* tetragonal SrB$_{2}$C$_{2}$(100) slab (No. 127), slab thickness = 8.1 Å: HSEsol+SOC ionisation energy 4.46 eV
* monoclinic CdMgS$_{2}$(010) slab (No. 8), slab thickness = 6.1 Å: DFT-PBEsol ionisation energy 6.07 eV